Simulation summary

At the EAM (force field) level, Fe4Co3Ni in I4/mmm (+2.4% biaxial strain in the (100) plane) shows a strain energy of 12.36 meV/atom and an average in-plane stress (tensile positive) of 6.839 GPa. At the vdW-DF-cx level, WMo in Cmmm (+2% biaxial strain in the (100) plane, other dimensions held) (remark: doubtful: it includes the strain energy of another functional's geometry) shows a strain energy of 24.11 meV/atom. According to DFT-PBE, In2AlN3 in P3m1 (+2% biaxial strain in the (0001) plane, other dimensions held) has a strain energy of 10.18 meV/atom and an average in-plane stress (tensile positive) of 5.983 GPa. According to DFT-PBEsol, SnGe3Si2N8 in Pm (+2% biaxial strain in the (001) plane) has a strain energy of 9.182 meV/atom and an average in-plane stress (tensile positive) of 6.050 GPa. At the CHGNet 0.3.0 (machine-learned potential) level, SnPb3Se4 in Cmmm (-1.5% biaxial strain in the (001) plane) shows a strain energy of 0.935 meV/atom and an average in-plane stress (tensile positive) of -0.323 GPa. According to DFT-PBEsol, W2MoSi6 in C222 (+3% shear strain between [001] and [010]) has a strain energy of 5.518 meV/atom and a shear stress of 4.429 GPa. According to rSCAN, wurtzite zinc monoselenide in P63mc (+1.5% biaxial strain in the (0001) plane, other dimensions held) has a strain energy of 4.133 meV/atom and an average in-plane stress (tensile positive) of 2.237 GPa. According to DFT-PBEsol, LaYCu2Sb4 in P4mm (+1.2% biaxial strain in the (110) plane) (remark: doubtful) has a strain energy of 3.180 meV/atom. According to PET-MAD-S 1.6+D3(BJ) (machine-learned potential), Ga2AlN3 in P3m1 (+1.2% uniaxial strain along [11-20]) has a strain energy of 1.471 meV/atom and a σ_uniaxial (tensile > 0) of 3.597 GPa. At the DFT-PBEsol level, Ag2ZnC4N4S4 in C2/c (+0.75% uniaxial strain along [100]) shows a strain energy of 0.098 meV/atom and a σ_uniaxial (tensile > 0) of 0.211 GPa. According to DFT-PBEsol, YNbN2S in P-6m2 (+0.5% uniaxial strain along [0001]) has a strain energy of 0.180 meV/atom and a σ_uniaxial (tensile > 0) of 0.880 GPa. According to PBEsol+D3, a two-dimensional structure of AgBP2S6 (+0.75% biaxial strain in its plane) (remark: doubtful: it relaxed to a cell whose proportions differ from the given one's by over 8%) has a strain energy of 0.882 meV/atom and a mean in-plane stress (σxx + σyy)/2 (negative in compression) of 0.598 N/m. According to r2SCAN+D3(BJ), ScIn2GaO6 in R3 (-3.6% biaxial strain in the (0001) plane, other dimensions held) has a strain energy of 50.29 meV/atom and an average in-plane stress (tensile positive) of -21.00 GPa. According to DFT-PBEsol, Cs2Pb2Br3Cl3 in R-3m (-1% biaxial strain in the (0001) plane) has a strain energy of 0.605 meV/atom and an average in-plane stress (tensile positive) of -0.217 GPa. At the GFN1-xTB (tight binding) level, WSSe in P-3m1 (+4.5% shear strain between [1-100] and [11-20]) shows a strain energy of 9.292 meV/atom and a shear stress of 3.683 GPa. At the PET-OMat-S (machine-learned potential) level, MgCrPBr in Pmm2 (+3% shear strain between [010] and [001]) shows a strain energy of 0.966 meV/atom and a shear stress of 0.402 GPa. According to SevenNet-l3i5 (machine-learned potential), SbFeO3 in R3m (+1.5% uniaxial strain along [0001]) has a strain energy of 0.943 meV/atom and a σ_uniaxial (tensile > 0) of 1.466 GPa. At the DFT-PBEsol level, MgZnHfSnO6 in R3 (+2.4% uniaxial strain along [0001], other dimensions held) shows a strain energy of 4.747 meV/atom and a σ_uniaxial (tensile > 0) of 5.911 GPa. At the PET-MAD-S 1.6 (machine-learned potential) level, Pb2SnHfO6 in R3m (-4.5% uniaxial strain along [11-20]) shows a strain energy of 18.70 meV/atom and a σ_uniaxial (tensile > 0) of -9.418 GPa. According to DFT-PBEsol, WGeSi2O8 in C2/m (+0.5% uniaxial strain along [010]) has a strain energy of 0.246 meV/atom and a σ_uniaxial (tensile > 0) of 2.019 GPa. According to PET-OMat-S (machine-learned potential), a two-dimensional structure of CdMnCl4 (-1% uniaxial strain in its plane, at right angles to a shortest lattice vector) has a strain energy of 0.357 meV/atom and a σ2D (uniaxial, tensile positive) of -0.272 N/m. According to DFT (LDA), Pb4SSeTe2 in P2/m (+3.6% shear strain between [100] and [010]) has a strain energy of 4.041 meV/atom and a shear stress of 1.248 GPa. At the DFT-PBEsol level, Ga2AlBAs4 in P3m1 (-4.5% uniaxial strain along [1-100]) shows a strain energy of 15.84 meV/atom and a σ_uniaxial (tensile > 0) of -5.596 GPa. According to DFT-PBE, rutile-type zirconium(IV) oxide (+3.6% biaxial strain in the (001) plane, other dimensions held) has a strain energy of 38.50 meV/atom and an average in-plane stress (tensile positive) of 11.79 GPa.